Simulation summary

1. gas-phase dissociative electron attachment e⁻ + IrCp(OH2) → IrCp⁻ + H2O: B2GP-PLYP-D3(BJ)//ωB97X-D3(BJ) (remark: not checked against measurements; a ground state's spin is unsure) thermochemical reaction threshold ΔE(0 K) -0.22 eV
2. gas-phase dissociative ionization e⁻ + Mo(OMe)4 → Mo(OMe)3 + OCH3⁺ (rearranged) + 2 e⁻: ωB97M-V//ωB97X-D3(BJ) (remark: not checked against measurements; a ground state's spin is unsure) thermochemical reaction threshold ΔE(0 K) 10.32 eV
3. gas-phase dissociative ionization e⁻ + dmap → (CH3)2NCH2CHO⁺ + CH3 + 2 e⁻, parent molecule: 1-dimethylamino-2-propoxyl radical: PBE0-D3(BJ)//ωB97X-D3(BJ) (remark: not checked against measurements) thermochemical reaction threshold ΔE(0 K) 8.30 eV
4. Ti⁻ production from gas-phase TiCl by electron attachment with Cl atom loss: CCSD(T)//ωB97X-D3(BJ) (remark: not checked against measurements) thermochemical reaction threshold ΔE(0 K) 4.33 eV